Computed values

Q: What does DFT-PBEsol give for a neutral Sb-on-In antisite in InAuSb2 in P3m1 (36-atom cell)?
A: The electronic density of states near the Fermi level (within about 0.4 eV) is 0.498 states/eV per atom.

Q: What does DFT-PBE give for a KMnS2(001) slab in C2/c, no. 15 (7.3 Å thin film)?
A: The surface energy γ is 0.53 J m-2.

Q: What does DFT (r2SCAN) give for CoCuSn2 in P-3m1, no. 164?
A: The electronic density of states near the Fermi level (within about 0.2 eV) is 0.587 states/eV per atom and the average band velocity magnitude at EF is 5.903 10⁵ m/s.

Q: What does r2SCAN+D4 give for a neutral Mg vacancy (site 2 of 3) in Mg3Zn4O7 in R3m (42-atom cell, from the pure elements) (remark: doubtful: it includes the strain energy of another functional's geometry)?
A: The formation energy E_f is 9.10 eV.

Q: What does PET-OMat-S (machine-learned potential) give for Sn2GeSi in P3m1?
A: The incompressibility is 47 GPa.

Task: estimate the PET-OMat-S (machine-learned potential) result for NiRu3 in Pm-3m, no. 221.
Answer: incompressibility 269 GPa

Task: estimate the DFT-PBE result for a rock-salt KCl(110) slab (9.0 Å thin film).
Answer: mean NN distance 3.079 Å, geometric slab thickness excluding atomic radii 6.684 Å and shortest interatomic distance d_min 3.067 Å

Q: What does DFT-PBE give for ordered Mg0.8Cd0.2S in R3m, no. 160?
A: The lowest optical-branch frequency at the BZ center (negative for an imaginary mode) is 37.14 cm-1.

Q: What does DFT-PBE give for Ta2O5 in C2/m, no. 12?
A: The a-axis lattice constant is 8.672 Å, the unit cell dimension b is 6.742 Å and the unit-cell parameter c is 5.928 Å.

Q: What does DFT-PBEsol give for 1T-TiSe2 (-3.6% biaxial strain in the (0001) plane)?
A: The electronic density of states near the Fermi level (within about 0.4 eV) is 0.360 states/eV per atom.

Task: estimate the PET-MAD-S 1.6 (machine-learned potential) result for TaWCN in Cm, no. 8.
Answer: polycrystalline shear wave velocity 3.537 km s⁻¹ and elastic-constant Debye temperature TD 529.0 K

Q: What does DFT-PBEsol give for a neutral Al vacancy in Zr2Al in I4/mcm (24-atom cell)?
A: The electronic density of states near the Fermi level (within about 0.4 eV) is 1.081 states/eV per atom.

Q: What does DFT-PBE give for a 2D sheet of TaWS4 in Cm, no. 8 (2-layer-thick film)?
A: The WF is 5.65 eV.

Q: What does PW91 give for a film, in (10-10) orientation, of In2BiTe3 (film thickness ~8 Å, {211}-oriented with respect to the parent cubic axes) (remark: doubtful)?
A: The electronic density of states near the Fermi level (within about 0.2 eV) is 0.473 states/eV per atom.

Task: estimate the HSEsol result for a film, in (11-20) orientation, of InGaNAs (thickness: approx. 7 Å, indexing: ordered cell, substitution: Sb for outermost As).
Answer: E_vac − E_CBM 4.35 eV

Task: estimate the DFT (LDA) result for a 2D sheet of ordered WS1.25Se0.75 in Cm, no. 8 (1L) (remark: doubtful).
Answer: ionization potential (IP) 5.55 eV